LAK on r²SCAN geometries gives a Ga atom (bonded to 4 O at 1.81 to 1.85 Å) in amorphous phase of InGaZnO₄ (3 K/ps quench) (quenched sample no. 4, free of defects) (remark: such values missed their lab check; a learned potential made the glass) a quadrupole coupling C_Q of ⁷¹Ga of 27.3 MHz.

PBEsol ΔSCF on r²SCAN+rVV10 geometries gives a C atom (in CH3Ga; bonded to 3 H and Ga) of the adsorbed product of the step O-H* + O-GaMe2* → (O)2GaMe* + CH4 (earlier: GaMe3 binds at O-H and loses Me as CH4) on amorphous SiO2 with 4.1 OH per nm² (coverage 0.69 per nm²) (remark: its lab check passed, but had no case like this; one small patch, and a learned potential made the glass; the surface is metastable, as it has a lower form; the product may have lower forms) a core-level C 1s binding energy (from the vacuum level of the adsorbate-free surface, calibrated to one measured line) of 290.41 eV.

dielectric-dependent range-separated hybrid r²SCAN predicts that La_W in free-standing monolayer 2H-WS₂ (remark: such values missed their lab check) has a transition level above valence band (+1/0) of 0.34 eV, a transition level below conduction band (+1/0) of 2.59 eV, a transition level relative to the vacuum level (+1/0) of -6.09 eV, a transition level above valence band (0/-1) of 1.39 eV, a transition level below conduction band (0/-1) of 1.54 eV and a transition level relative to the vacuum level (0/-1) of -5.05 eV.

r²SCAN+rVV10 predicts that an inhibitor layer of octylphosphonic acid (bound by OctPO3H2 → PC8H18O3* + ½ H2) on pristine Mo(110) (1.54 nm² slab cell, inhibitor loading 0.7 molecules/nm²) has a mean length of the O-Mo bonds to the surface of 2.28 Å, a mean Bader charge of a molecule's largest adsorbed fragment of -0.88 e and a change in the cell's dipole moment from the uninhibited surface (positive if its positive end points outward) of 0.76 e Å.

optB88-vdW//rev-vdW-DF2 gives the reaction CH3NC(CH2)N* → CH2CN* + CH3N* on Al-terminated RuAl(100) (remark: not checked against measurements) a reaction energy (each species adsorbed separately) of 0.82 eV.

rev-vdW-DF2//r²SCAN+rVV10 gives the etch step (*Si)SiI3 + I(g) → *Si• + SiI4(g) (I• breaking the last Si-Si back bond) on Si(111) with every top Si atom bearing a single H (surface area of 1.15 nm² per cell) (remark: r2SCAN+rVV10 missed its lab check on barriers; a lower path may exist; its electronic state is in doubt; semilocal DFT tends to lower or remove radicals' barriers; without the halogen atom's spin-orbit coupling) a transition-state energy (relative to the separated reactants) of 0.30 eV.

RPBE//rev-vdW-DF2 gives AlH3(N(CH3)3) adsorbed on Al/Sc-terminated Al3Sc(111) precovered with 6.9 Cl per nm² (1.16 nm² cell) (remark: the same calculation in rev-vdW-DF2 missed its lab check on clean surfaces; an adsorbed state may be short-lived; it may split as it lands) an adsorption energy (negative if bound) of 0.07 eV and a change in adsorption energy from the clean surface (positive if weaker) of 0.77 eV.

r²SCAN+rVV10 predicts that ZrO₂, tetragonal, S.G. P42/nmc, 12.5% of cation sites occupied by Ce (-2% biaxial strain relative to the polar phase's (111) plane, lowest-energy orientation for this phase, one Zr₂₈Ce₄O₆₄ SQS cell) (remark: this method missed its lab check) has a mean static permittivity (at fixed strain) of 44.5, a static permittivity normal to the film (at fixed strain, with its fourfold axis at about 55° to the film's normal) of 59.5, a lowest principal static permittivity (at fixed strain) of 20.4, a middle principal static permittivity (at fixed strain) of 38.8 and a highest principal static permittivity (at fixed strain) of 74.2.